At the r²SCAN+rVV10 level, the etch step (*Ge)Ge(OH)3 + H2O(g) + NH3(g) → *GeH + Ge(OH)4(g) + NH3(g) (H2O breaking the last Ge-Ge back bond, with NH3 as the proton's relay; once the site has reacted with 2 H2O) on Ge(110), with one H on each top Ge atom (1.36 nm² cell) (remark: may include the relief of strain in an etched pit) shows a newly formed Ge–H bond distance in the product state of 1.54 angstrom.